Calculated properties

According to r2SCAN+rVV10, tetrakis(dimethylamido)hafnium adsorbed on a full inhibitor layer of diethyl disulfide (bound by Et2S2 → 2 C2H5S*; 2.7 per nm²) on clean tungsten (110) surface (surface cell area 1.48 nm²) has a closest Hf···H contact, Hf of the molecule to H of an inhibitor of 3.33 angstrom, a precursor Hf height above the top non-hydrogen atom of the undisturbed layer of 3.1 angstrom and a net QTAIM (Bader) charge of the adsorbed species of 0.02 e.
At the optB88-vdW//r2SCAN+rVV10 level, the reaction CoCp(CO)2 → Co(C5H5)(CO)* + CO (CoCp(CO)2 = dicarbonyl(cyclopentadienyl)cobalt) at a full inhibitor layer of bis(dimethylamino)dimethylsilane (bound by SiMe2(NMe2)2 + H* → SiC4H12N* + C2H7N; 2.1 per nm²) on amorphous SiO2 with 4.1 OH per nm² (1.45 nm² cell) (remark: not checked against measurements; its electronic state is in doubt; one patch of a glass that a learned potential made; the slab has a lower form) shows a transition-state energy relative to the separated reactants of 1.39 eV, an activation energy Ea referenced to the adsorbed state of 2.24 eV and an inhibitor-induced shift in transition-state energy (inhibited minus uninhibited surface, each at its best site) of 0.22 eV.
According to ωB97M-V//r2SCAN+rVV10, the reaction [C6H5N]H* + Y(MeCp)3 → [C6H5N]Y(MeCp)2* + MeCpH (Y(MeCp)3 = tris(methylcyclopentadienyl)yttrium) at a full inhibitor layer of aniline (bound by aniline + OH* → C6H6N* + H2O; 4.2 per nm²), less one molecule per cell, on amorphous HfO₂ surface with an OH density of 6.7 nm⁻² (surface cell area 1.19 nm²) (remark: not checked against measurements; one patch of a glass that a learned potential made) has a ΔE_rxn (separated reactants → adsorbed products) of 0.12 eV.
At the rev-vdW-DF2//r2SCAN+rVV10 level, the reaction [C4H9O3P]H* + MoCl5 → [C4H9O3P]MoCl4* + HCl at a full inhibitor layer of butylphosphonic acid (bound by BuPO3H2 → PC4H10O3* + ½ H2; 5.4 per nm²) on clean cobalt (0001) surface (surface cell area 1.47 nm²) (remark: not checked against measurements; from a constrained structure, not a true saddle) shows a transition-state energy relative to the separated reactants of 4.46 eV.
At the optB88-vdW//r2SCAN+rVV10 level, the reaction Mo(NMe2)3* + H2 → MoH(NMe2)2* + HNMe2 on AlN(0001), with NH2 on three in four of the top Al atoms and NH3 on the rest, carrying the product of N-H* + Mo(NMe2)4 → N-Mo(NMe2)3* + HNMe2 (surface cell area 1.00 nm²) (remark: not checked against measurements; its electronic state is in doubt; the gaseous product is hardly bound there; the polar slab has an unscreened field; the precursor's own reaction is doubtful; the reference surface relaxed to a lower form) shows a ΔE_rxn (separated reactants → adsorbed products) of 0.66 eV.
According to transition-state theory on rev-vdW-DF2//r2SCAN+rVV10, bis(ethylcyclopentadienyl)ruthenium adsorbed on a full inhibitor layer of chlorotrimethylsilane (bound by SiMe3Cl → SiC3H8Cl* + ½ H2; 2.5 per nm²), less one molecule per cell, on clean ruthenium (0001) surface (1.57 nm² surface unit cell, gas-phase pressure of 10 Pa) (remark: not checked against measurements; a better pose may have been missed; the inhibitors move aside, over an unknown barrier; with estimated vibrations) has a log10 of the equilibrium site occupancy (fraction of sites) by the intact molecule at 250 °C, neglecting reactions of -9.1.
At the transition-state theory on rev-vdW-DF2//r2SCAN+rVV10 level, tricarbonyl(trimethylenemethane)ruthenium adsorbed on a full inhibitor layer of acetylacetone (enol) (bound by Hacac → C5H7O2* + ½ H2; 2.7 per nm²), less one molecule per cell, on clean copper (111) surface (surface cell area 1.48 nm²) (remark: not checked against measurements; the inhibitors move aside, over an unknown barrier; with estimated vibrations) shows a log10 k_des (k_des in s⁻¹) for desorption of the intact molecule at 150 °C of 12.4.
At the transition-state theory on r2SCAN+rVV10 level, the reaction Mo(MeCp)(CO)2(NO) → O* + C8H7MoNO2* (Mo(MeCp)(CO)2(NO) = dicarbonyl(methylcyclopentadienyl)(nitrosyl)molybdenum) at a full inhibitor layer of bis(dimethylamino)dimethylsilane (bound by SiMe2(NMe2)2 → SiC4H12N* + C2H6N*; 1.1 per nm²) on clean (100)-oriented TiN surface (1.78 nm² surface unit cell, gas-phase pressure of 10 Pa) (remark: not checked against measurements; from a constrained structure, not a true saddle; its electronic state is in doubt; the rate leaves out the wait in a deeper state, so may be far too fast; the top may be a constrained point on the way into the layer; the top may be too high; with estimated vibrations) shows a base-10 logarithm of the per-site net rate in s⁻¹ at 250 °C, assuming no competing reactions of 1.4 and a base-10 logarithm of the per-site net rate in s⁻¹ at 350 °C, assuming no competing reactions of 0.7.
At the HSE06-D3(BJ)//r2SCAN+rVV10 level, bis(ethylcyclopentadienyl)ruthenium adsorbed on a full inhibitor layer of aniline (bound by aniline + OH* → C6H6N* + H2O; 2.7 per nm²), less one molecule per cell, on a-MoO₃ surface (4.1 OH nm⁻²) representing the native oxide of molybdenum (surface cell area 1.46 nm²) (remark: not checked against measurements; one patch of a glass that a learned potential made) shows a molecular adsorption energy, E(surface + molecule) − E(surface) − E(molecule) of -1.09 eV.
According to transition-state theory on r2SCAN+rVV10, trimethylindium adsorbed on a full inhibitor layer of aniline (bound by aniline + OH* → C6H6N* + H2O; 4.5 per nm²), less one molecule per cell, on amorphous Al₂O₃ surface with an OH density of 7.2 nm⁻² (1.11 nm² surface unit cell, gas-phase pressure of 10 Pa) (remark: not checked against measurements; one patch of a glass that a learned potential made; the slab has a lower form; with estimated vibrations) has a log10 of the equilibrium site occupancy (fraction of sites) by the intact molecule at 250 °C, neglecting reactions of -5.1.
According to transition-state theory on rev-vdW-DF2//r2SCAN+rVV10, the reaction Ta(NtBu)(NMe2)3 → Ta(NtBu)(NMe2)2* + NMe2* (Ta(NtBu)(NMe2)3 = (tert-butylimido)tris(dimethylamido)tantalum) at a full inhibitor layer of (dimethylamino)trimethylsilane (bound by SiMe3(NMe2) → SiC5H14N* + ½ H2; 2.0 per nm²) on clean molybdenum (110) surface (1.54 nm² surface unit cell, gas-phase pressure of 10 Pa) (remark: not checked against measurements; from a constrained structure, not a true saddle; the inhibitors move aside, over an unknown barrier; the product can fall back, so it assumes a further step that takes 1 s; with estimated vibrations) has a base-10 logarithm of the per-site net rate in s⁻¹ at 150 °C, assuming no competing reactions of -34.2, a base-10 logarithm of the per-site net rate in s⁻¹ at 250 °C, assuming no competing reactions of -31.3 and a base-10 logarithm of the per-site net rate in s⁻¹ at 350 °C, assuming no competing reactions of -29.2.
At the RPBE//r2SCAN+rVV10 level, the reaction Ru(tmm)(CO)3 → C7H5O3Ru* + H* (by C-H scission; Ru(tmm)(CO)3 = tricarbonyl(trimethylenemethane)ruthenium) on bare NiAl(110) (0.92 nm² cell) (remark: r2SCAN+rVV10 missed its lab check on barriers; a higher saddle may lie on the way) shows a transition-state energy relative to the separated reactants of 1.77 eV.